First-principles data

[r2SCAN+rVV10] (0001)-oriented wurtzite Al0.67Sc0.33N between shorted (110)-oriented molybdenum electrodes, 8 cation planes thick, ordered alloy with zigzag chains of the rarer cation, bcc Mo strained to fit the film, abrupt single-domain model, with Ta in place of the metal of the electrode's first plane at its top interface, polarized toward the top interface, planes counted from the interface that the polarization points away from (remark: not checked against measurements): mean cation Bader charge in cation plane 7 = 2.22 e, mean cation Bader charge in cation plane 8 = 1.97 e